First-principles data

We ran r2SCAN+rVV10 on WCl5 on CH3-passivated amorphous SiO2 with 4.1 Si-bound CH3 groups per square nanometre (coverage 0.69 per nm², intact) (remark: one small patch, and a learned potential made the glass) and found that its shortest W(adsorbate)-O(surface) bond length is 2.45 Å and its largest change in W–Cl bond distance upon adsorption is 0.038 Å. We ran optB88-vdW//rev-vdW-DF2 on AlH2(CH3)(ads) → AlH2(ads) + CH3(ads) on Al3Ti(110) with Al termination (remark: this method puts whole depositions too far uphill) and found that its energy of reaction with all species adsorbed separately is 0.54 eV. We ran binary-encounter-Bethe (BEB) theory on Hartree-Fock orbitals with an ωB97M-V threshold on gaseous MoCl(CO) (name: carbonylchloromolybdenum) (remark: not checked against measurements; Hartree-Fock's electronic state may differ from DFT's) and found that its Maxwell-averaged electron ionisation rate coefficient ⟨σv⟩ at Te = 2 eV is 4.4e-16 m³/s, its Maxwell-averaged electron ionisation rate coefficient ⟨σv⟩ at Te = 3 eV is 3.1e-15 m³/s, its Maxwell-averaged electron ionisation rate coefficient ⟨σv⟩ at Te = 5 eV is 1.8e-14 m³/s and its Maxwell-averaged electron ionisation rate coefficient ⟨σv⟩ at Te = 10 eV is 8.3e-14 m³/s. We ran optB88-vdW//r2SCAN+rVV10 on an inhibitor layer of butanethiol (bound by BuSH + NH2* → C4H9S* + NH3) on aminated monoclinic HfO2(001) surface with 3.8 NH2 and 3.8 OH groups per nm² (all in bridging sites) (1.06 nm² cell) (remark: r2SCAN+rVV10 missed its lab check on layers' densities and losses; the slab has a lower form) and found that its reaction energy per added molecule from 0 to 0.9 per nm² is -0.31 eV, its reaction energy per added molecule from 0.9 to 1.9 per nm² is -0.44 eV, its reaction energy per added molecule from 1.9 to 2.8 per nm² is -0.54 eV and its reaction energy per added molecule from 2.8 to 3.8 per nm² is -0.64 eV.